Simulation summary

At the r2SCAN meta-GGA level, CaRuO4 [No. 60] shows a relative change in magnetic moment per unit volumetric strain, (dM/M)/(dV/V) of -0.41 and a bulk modulus −V(∂P/∂V) of 78.8 GPa.
According to HSE06 hybrid DFT, TlAsBr4 [No. 15] has a calculated bandgap energy of 2.77 eV.
At the r2SCAN meta-GGA level, Cr4Al11 [No. 2] shows a distance between the nearest chromium and aluminum atoms of 2.48 Å.
At the r2SCAN+rVV10 level, YScBr3 [No. 12] shows an atomic volume of 28.4 Å^3/atom.
At the r2SCAN meta-GGA level, HfPN3 [No. 15] shows a mean Bader atomic volume of hafnium of 10.4 Å^3, a mean Bader atomic volume of phosphorus of 3.5 Å^3 and a mean Bader atomic volume of nitrogen of 13.4 Å^3.
According to r2SCAN meta-GGA, SrMg2Zn2Sn2 [R-3m] has a strontium 4d density of states at the Fermi energy per eV per strontium atom of 0.33, a zinc 3d density of states at the Fermi energy per eV per zinc atom of 0.005, a tin 5s density of states at the Fermi energy per eV per tin atom of 0.010 and a tin 5p density of states at the Fermi energy per eV per tin atom of 0.15.
According to r2SCAN meta-GGA, ordered Ba0.25Sr0.75Pt2 [No. 160] has an E_f of -0.92 eV/atom.
At the r2SCAN+rVV10 level, Rb4Pd3Br10 [No. 139] shows a distance between the nearest palladium and bromine atoms of 2.57 Å and a distance between the nearest rubidium and bromine atoms of 3.40 Å.
According to r2SCAN meta-GGA, K2CeTeO6 [No. 225] has a Te 5s electron count per atom (filled states) of 0.7, a band center ε_5s − E_VBM of occupied Te states of -8.80 eV, a Te 5p electron count per atom (filled states) of 1.2, a band center ε_5p − E_VBM of occupied Te states of -4.86 eV, an O 2p electron count per atom (filled states) of 4.9 and a band center ε_2p − E_VBM of occupied O states of -1.88 eV.
At the r2SCAN meta-GGA level, Ba6Mg5Zn [Cmmm] shows a mean Bader atomic volume of barium of 35.9 Å^3, a mean Bader atomic volume of magnesium of 45.6 Å^3 and a mean Bader atomic volume of zinc of 43.1 Å^3.
According to r2SCAN+rVV10, Rb2PuZrSe4 [No. 10] has an atomic volume of 29.2 Å^3/atom.
According to r2SCAN meta-GGA, Mg5Zn3 [P63/mcm] has a Bader partial charge averaged over Mg sites of 1.44 e and a Bader partial charge averaged over Zn sites of -2.39 e.
According to r2SCAN+rVV10, Cs2RbPaS4 [P2/m] has an effective mass of holes at 19° to the c-axis of 1.1 m_0, an effective hole mass parallel to b of 1.2 m_0 and a hole effective mass at 19° from the normal to the bc plane of 2.1 m_0.
At the r2SCAN meta-GGA level, Au3GaSi [No. 63] shows a principal component of the electric field gradient at the gallium site of -4.68 ×10²¹ V/m², a (V_xx − V_yy)/V_zz at the Ga site of 0.12, a magnitude of the Ga quadrupole coupling constant of 19.4 MHz, a position of the highest-frequency peak in the gallium NQR spectrum of 9.70 MHz, a principal component of the electric field gradient at the silicon site of 2.51 ×10²¹ V/m² and a (V_xx − V_yy)/V_zz at the Si site of 0.18.
At the r2SCAN meta-GGA level, SmRh3B [Pm-3m] shows an E_f of -0.80 eV/atom.
At the r2SCAN meta-GGA level, ScRhP [No. 62] shows a real relative permittivity (n² − k²) at 633 nm of 6.3 and an optical dielectric constant (imaginary part, 633 nm) of 18.
According to r2SCAN meta-GGA, LaNiRh4Sn2 [No. 166] has a largest on-site spin moment (sphere-integrated) of 0.88 μB.
According to r2SCAN meta-GGA, ZrAu8 [I4/mmm] has a real relative permittivity (n² − k²) at 633 nm of -7.2 and an optical dielectric constant (imaginary part, 633 nm) of 11.
At the r2SCAN+U level, Pb2NiTeO6 [No. 225] shows a total magnetic moment per atom of 0.00 μB per atom.
According to r2SCAN meta-GGA, Sr3Ni4Cu2P6 [Immm] has a spectral reflectance R(λ) at 450 nm of 32 %, a spectral reflectance R(λ) at 550 nm of 38 %, a spectral reflectance R(λ) at 633 nm of 43 % and a spectral reflectance R(λ) at 650 nm of 44 %.
According to r2SCAN meta-GGA, Hf2Ni21B6 [No. 225] has an interband part of Im ε(ω) at a photon energy of 0.5 eV of 89, an interband part of Im ε(ω) at a photon energy of 0.75 eV of 75, an interband part of Im ε(ω) at a photon energy of 1 eV of 41, an interband part of Im ε(ω) at a photon energy of 1.25 eV of 24, an interband part of Im ε(ω) at a photon energy of 1.5 eV of 25 and an interband part of Im ε(ω) at a photon energy of 2 eV of 20.
At the r2SCAN meta-GGA level, Y2W4Zn3C3 [C2/c] shows an E_f of -0.25 eV/atom.
At the r2SCAN meta-GGA level, Sc5W2C7 [No. 65] shows an interband part of Im ε(ω) at a photon energy of 3 eV of 12 and an interband part of Im ε(ω) at a photon energy of 5 eV of 8.3.
According to r2SCAN meta-GGA, Cu2O3 [Fdd2] has a slope of E_g versus pressure of -5.4 meV/GPa, a calculated ∂E_g/∂(ln V) of 0.54 eV, a calculated direct band gap deformation potential ∂E_g,dir/∂ln V of 0.59 eV and a bulk modulus −V(∂P/∂V) of 100 GPa.